Calculated properties

Be<sub>3</sub>Zn<sub>2</sub>CdSe<sub>3</sub>Te<sub>3</sub> (space group P31m, no. 157)
functional: DFT-PBEsol
max. Γ phonon freq. (computed cell): 505.9 cm^-1
alloy formation enthalpy from the P3m1 parent compounds BeCdSeTe and BeZnSeTe: -2.840 meV atom⁻¹